Calculated properties

We ran r²SCAN+rVV10 on a top Hf atom (originally bonded to 6 O) carrying 1 OCH3 (the surface has 1 H on its O atoms) on m-HfO₂(-111), clean surface (in-plane supercell area: 1.31 nm2) and found that its Bader atomic charge of Hf is 2.74 e, its total net charge on the ligands (Bader) is -0.71 e, its outward relaxation of the Hf atom is -0.01 Å, its d_min(Hf–surface) is 2.03 Å and its remaining surface coordination of the Hf atom, ligands excluded is 6.